Simulation summary

Compound	Symmetry	System	Theory	Remark	Result	measured
Co2Ge	Fm-3m	-	DFT (LDA)	-	calculated bandgap 0.00 eV	Co2Ge (hexagonal, P63/mmc): band gap 0 eV (metallic, no gap)
Ge2NiF6	P-3	-	MS1	-	calculated bandgap 3.13 eV	-
Ta2VCN2	Cm	-	revTPSS	doubtful: it includes the strain energy of another functional's geometry	ΔE$_f$ -0.91 eV per atom	-
rhombohedral Al$_4$AsInSb$_4$	R3m, rhombohedral	-	DFT (r2SCAN)	-	volumetric mass density 4.465 g cm⁻³; mean nearest-neighbour (NN) spacing 2.628 Å; lattice constant a 4.352 Å; lattice constant c 53.38 Å; average distance from the Sb site to its 4 nearest neighbors 2.693 Å	-
trigonal HfPtS$_2$Se$_2$	P$\bar{3}$m1, trigonal	-	HSE06+D3(BJ)	-	calculated bandgap 0.56 eV	-
monoclinic AuK$_2$LiS$_2$	C2/m, monoclinic	-	DFT-PBEsol	-	effective mass of electrons 0.60 m_e	-
trigonal CLa$_2$	P$\bar{3}$m1, trigonal	-	DFT (r2SCAN)	-	volume 27.9 A^3/atom	-
cubic NaO$_2$Rh	Fd$\bar{3}$m, cubic	-	DFT-PBEsol	-	min. optical phonon freq. at Γ (imag. as negative) 167.9 cm^-1; average lattice thermal conductivity at 300 K 23.84 W/m-K; isotopically pure lattice thermal conductivity κ$_{pure}$ at 300 K, averaged over x, y and z 23.86 W/m-K	-
Au2ZnGeS3Te	Cm	-	DFT (r2SCAN)	-	volumetric mass density 6.675 g cm⁻³; mean nearest-neighbour (NN) spacing 2.346 Å; lattice constant a 8.020 Å; b lattice parameter 7.671 Å; cell angle beta (conventional cell) 123.1 °; average distance from the Au site to its 5 nearest neighbors 2.743 Å	-
tetragonal Al$_4$Cu$_3$Ru	P4/mmm, tetragonal	-	optB86b-vdW	-	N(E) within ~0.2 eV of E$_F$ 0.264 states/eV per atom	-
LaAgSi	I-4m2	-	vdW-DF2	-	ΔE$_f$ -0.44 eV per atom	-
trigonal B$_2$F$_2$PbS$_3$	P31m, trigonal	-	DFT (LDA)	-	maximum zone-centre vibrational frequency of the computational cell 1011 cm^-1	-
orthorhombic CdO$_3$Sr$_2$	Immm, orthorhombic	-	hybrid DFT (HSE06)	-	ΔE$_f$ -2.21 eV per atom	-
ScTaGa	P4/nmm	-	WC	-	calculated bandgap 0.00 eV	-
rhombohedral La$_2$MnSn	R3m, rhombohedral	-	DFT-PBEsol	not the ground state	N(E) within ~0.2 eV of E$_F$ 1.342 states/eV per atom; average Fermi velocity 1.922 10⁵ m/s; spin polarization ratio near the Fermi energy -57.40 %; largest single-site spin moment (m$_{max}$) 3.201 Bohr magnetons	-
hexagonal Co$_2$Cu$_3$Pt	P$\bar{6}$m2, hexagonal	-	AM05	doubtful: it includes the strain energy of another functional's geometry	ΔE$_f$ 0.14 eV per atom	-
CsLiSnF6	P312	on the lattice of CsLiTiF6	DFT (r2SCAN)	-	min. optical phonon freq. at Γ (imag. as negative) 53.84 cm^-1; average electronic part of the relative permittivity 1.995; directionally averaged long-wavelength refractive index 1.413; birefringence (n$_e$ − n$_o$) 0.005	-
tetragonal AsBaPRh$_2$	I4mm, tetragonal	-	hybrid DFT (HSE06)	-	min. optical phonon freq. at Γ (imag. as negative) 81.94 cm^-1	-
Cu2GaAlS3Se	P1	-	PET-MAD-S 1.6 (machine-learned potential)	-	ΔE$_f$ -0.81 eV per atom	-
tetragonal B$_2$NP	P$\bar{4}$m2, tetragonal	at 4 GPa	PET-OMAD-S (machine-learned potential)	-	volume 8.4 A^3/atom	-
tetragonal La$_2$NiP$_2$	I4/mmm, tetragonal	-	HSE12	-	N(E) within ~0.2 eV of E$_F$ 0.112 states/eV per atom	-
Mg2Cd3S3Se2	R3m	-1.5% biaxial strain in the (0001) plane	PET-MAD-S 1.6+D3(BJ) (machine-learned potential)	-	ΔE vs. the undeformed cell 3.285 meV atom⁻¹; mean biaxial stress (tension positive) -1.415 GPa	-
cubic Co$_3$RuSr$_8$	Pm$\bar{3}$m, cubic	on the lattice of Sr8RuIr3	hybrid DFT (HSE06)	-	calculated bandgap 0.00 eV	-
monoclinic CsI$_4$K$_2$Rb	P2/m, monoclinic	-	DFT-PBEsol	-	incompressibility 11 GPa	-
monoclinic HgMnO$_2$Se$_2$Sr$_2$	Cm, monoclinic	-	DFT-PBEsol	-	volume 21.6 A^3/atom	-
rhombohedral RuTi$_2$V$_2$	R$\bar{3}$m, rhombohedral	-	SCAN+rVV10	-	N(E) within ~0.2 eV of E$_F$ 1.136 states/eV per atom	-
hexagonal AgGeTi$_6$	P$\bar{6}$m2, hexagonal	-	LDA+SOC	-	calculated bandgap 0.00 eV	-
tetragonal CdPt$_2$Ru	P4/mmm, tetragonal	-	PET-OMAD-S (machine-learned potential)	-	volume 15.4 A^3/atom	-
tetragonal AgAlCu$_2$	P4/mmm, tetragonal	-	DFT (r2SCAN)	-	calculated bandgap 0.00 eV	-
tetragonal GeMg$_4$Se$_5$	I4/m, tetragonal	-	hybrid DFT (HSE06)	-	calculated bandgap 1.51 eV	-
trigonal CrSe$_4$Te$_2$W$_2$	P3m1, trigonal	-2.4% uniaxial strain along [0001]	r²SCAN+rVV10	not the ground state; doubtful; without LO-TO splitting	ω$_{max}$(Γ) 350 cm^-1	-
cubic CoFe$_2$	Fd$\bar{3}$m, cubic	-	EAM (force field)	-	min. optical phonon freq. at Γ (imag. as negative) -68.28 cm^-1	-